Calculated properties

formula & space group & system & method & result \\
\hline
CdZnGe$_{2}$Bi$_{4}$ & #82 & (001) biaxial strain, ε = -4.5% & DFT (r2SCAN) & lattice constant a 6.178 Å; lattice constant c 13.38 Å; density 7.538 g/cm³; mean distance to the nearest neighbour 2.720 Å; shortest distance from Bi to its first shell of neighbours 2.689 Å; longest distance from Bi to its first shell of neighbours 2.829 Å \\
Pd$_{2}$Ta$_{5}$ & #139 & (001) biaxial strain, ε = +2.4% & DFT (r2SCAN) & density of states within about 0.2 eV of the Fermi level 0.867 states/eV per atom; energy relative to the unstrained cell 15.15 meV/atom; mean in-plane stress, positive in tension 5.431 GPa \\
InGa3AlN5 & R3m & - & DFT (r2SCAN) & lowest optical phonon at the zone centre (negative if imaginary) 71.62 cm⁻¹; mean lattice thermal conductivity at 300 K 68.90 W/(m K); lattice thermal conductivity across the c axis at 300 K 86.75 W/(m K); mean lattice thermal conductivity at 300 K with a single isotope of each element 74.53 W/(m K) \\
InScCl$_{4}$Br$_{2}$ & #5 & - & rVV10 & formation energy -1.72 eV/atom \\